First-principles data

amorphous 2:1:1 indium-gallium-zinc oxide, In atom (with a share of the trapped electrons; neighbours O at 2.19, 2.20, 2.23 and 2.25 Å; nearest metal In at 2.89 Å; 4.91 Å from the defect) at interstitial H (charge -1; as a hydroxyl; nearest metals Ga at 2.4 Å, Ga at 2.7 Å, In at 2.7 Å, Ga at 2.8 Å and Ga at 3.1 Å) by LAK ΔSCF on r2SCAN geometries (remark: not checked against measurements; a learned potential made the glass; the structure isn't a minimum in HSE06; it may ionize in a larger cell; metals trap two of the electrons, and in HSE06 such forms are almost never as stable as charge +1; without the cell's charged background, about 0.2 eV higher per unit of positive charge) => core-electron binding energy shift ΔCEBE of In 3d from the In mean in the defect-free film -0.51 eV
amorphous SiO2 surface with OH at an areal density of 4.1 nm⁻², C atom (in a molecule with no bond to the surface; bonded to 3 H and C; one of 4 alike) of intact adsorbed SiH2(NEt2)2, surface coverage 0.69 nm⁻² by r2SCAN ΔSCF on r2SCAN+rVV10 geometries (remark: not checked against measurements; one small patch, and a learned potential made the glass; the surface is metastable, as it has a lower form) => core-level C 1s binding-energy shift (relative to C bonded to 3 H and C in gaseous SiH2(NEt2)2) -0.09 eV, initial-state part of the C 1s shift (relative to C bonded to 3 H and C in gaseous SiH2(NEt2)2) 0.44 eV, final-state (screening) part of the C 1s shift (relative to C bonded to 3 H and C in gaseous SiH2(NEt2)2) -0.53 eV
Ir(111) with a quarter monolayer of O adsorbed at fcc hollows in a (2×2) pattern, O atom (bonded to H and C, and to Ir of the surface; donating an H bond to O) of intact adsorbed MeOH, surface coverage 0.98 nm⁻² by r2SCAN+rVV10 => O–H bond length 0.97 Å, O–C bond length 1.45 Å, bond length between adsorbate O and surface Ir 2.20 Å, donated H-bond length (H···O) 2.15 Å, height h above the top non-H atom of the adsorbate-free slab 1.0 Å
one Li atom on a free-standing trigonal-prismatic (1H) MoTe2 monolayer lacking one Te atom in the upper face and the Te atom directly beneath it by HSE06+rVV10 on r2SCAN+rVV10 geometries (remark: the same calculation in r2SCAN+rVV10 missed its lab check) => adsorption energy at the most stable site, relative to the isolated atom (positive = bound) 2.54 eV, ETS − E_free atom for penetration through the sheet -1.16 eV, relative energy of the deepest site (zero: adatom on pristine sheet) -0.94 eV, transition-state energy for passing through the sheet, relative to an adatom on the pristine sheet 0.44 eV
P21/c monoclinic phase of HfO2 with Zn dopants at 9.38% of cation sites and charge-neutralizing O vacancies at 4.69% of sites, zero stress, one Hf29Zn3O61 special quasirandom structure (SQS) by r2SCAN+rVV10 => mean Bader net atomic charge on zinc 1.38 e, mean Bader net atomic charge on hafnium 2.71 e, mean Bader net atomic charge on oxygen -1.36 e
metal-insulator-metal stack (amorphous HfO2, TiN(001) electrodes, O excess of 5.2 atoms/nm²), N atom (bonded to 1 N at 1.34 Å and 3 Ti at 1.94 to 2.01 Å; 2.6 Å from the defect's centre; 0.3 Å into the electrode from the electrode's outer plane) at interstitial F (2.3 Å into the electrode from the electrode's outer plane) in a stack by DFT-r2SCAN (remark: one small model of the interface; the stack has a lower, rebuilt form; includes a wider rearrangement of the stack; atoms move off their sites; a lower structure may be missing) => net atomic charge of N from Bader analysis of the ground state -0.94 e
BN (space group F-43m), Cl on N's site, charge +2, no free-carrier scattering, 1e20 defects/cm³ by PBEsol (partly with r2SCAN force constants) + T-matrix and Boltzmann transport (remark: the same calculation in r2SCAN missed its lab check on dopants that give free carriers; the defect's scattering is probably a little low; from a small supercell, whose images affect the defect strongly) => average inverse phonon lifetime due to defects at 3 THz 0.11 ns⁻¹, average inverse phonon lifetime due to defects at 4 THz 0.39 ns⁻¹, average inverse phonon lifetime due to defects at 6 THz 2.6 ns⁻¹, average inverse phonon lifetime due to defects at 8 THz 15 ns⁻¹, average inverse phonon lifetime due to defects at 12 THz 210 ns⁻¹, average inverse phonon lifetime due to defects at 16 THz 110 ns⁻¹
gaseous CHCl2Br⁻, doublet, in loosely held pieces, anion of: bromodichloromethane by ωB97X-D3(BJ) => Hirshfeld spin population on each Cl atom 0.15, integrated spin density on the Br atom (Hirshfeld partitioning) 0.00
diplatinum silicide (space group I4/mmm, #139), V_PtV_Si by RPBE (remark: not checked against measurements) => binding energy of the complex (Si vacancy and Pt vacancy, > 0 is attractive) 0.03 eV
Al(CH3CH(CH2)CH3)F dissociation to Al(CH3CH(CH2)CH3) + F on γ-TiAl(110) (Al-terminated, all species adsorbed) by RPBE//rev-vdW-DF2 => forward barrier Ea,fwd, referenced to the adsorbed reactant 0.32 eV
the reaction CH3CH* + O* → CH2CH* + OH* on Pt(111) by rev-vdW-DF2 (remark: not checked against measurements) => energy change of the surface reaction, each species adsorbed on its own -0.21 eV
wurtzite-structure AlN with 16.7% of its cation sites occupied by B, (0001) film, -2% biaxial strain, one Al40B8N48 SQS, lowest-barrier unconstrained switching path found, 48 f.u. by DFT (LDA) (remark: not checked against measurements) => ferroelectric switching energy barrier 88.7 meV per formula unit
indium gallium zinc oxide (space group P2/m, #10), fluorine replacing oxygen neighboring nitrogen replacing oxygen, Ga and Zn ordered in rows, charge +1, spin 1/2, on the O site with 2 Ga and 2 Zn at a mean 2.03 Å and the O site with 3 In and 1 Zn at a mean 2.12 Å, about Cs symmetry, nucleus: In with 5 O at 2.10 to 2.20 Å and 1 F at 2.30 Å, 3.3 Å from the atom with the most spin by r2SCAN on HSE06 geometries => NQCC of ¹¹⁵In 175 MHz, site spin magnetisation (Voronoi-cell integration) -0.002 electrons
β-Si3N4(0001) with 6.0 NH2 and 6.0 NH per nm², band of the umbrella of CH3 bonded to N (3 modes per cell) at the reacting site after the step N-H* + Hf(NEtMe)4 → N-Hf(NEtMe)3* + HNEtMe, 1.5 nm² cell by r2SCAN+rVV10 (remark: such values missed their lab check in r2SCAN+rVV10; the product may have lower forms) => intensity-weighted harmonic frequency ΣI_iω_i/ΣI_i 1432 cm⁻¹
gas-phase HfCl3(OAc) fragmentation yielding HfCl3 and OAc by PBE0-D3(BJ)//ωB97X-D3(BJ) (remark: not checked against measurements) => dissociation energy at 0 K 5.46 eV
H2 on the fluorinated (001) surface of monoclinic HfO2 carrying 7.6 bridging F atoms per nm², 0.95 intact molecules per nm² by r2SCAN+rVV10 (remark: one of several forms of this termination; the surface is metastable, as it has a lower form) => shortest adsorbate–surface H–Hf distance 2.46 Å, maximum change in H–H bond length upon adsorption 0.013 Å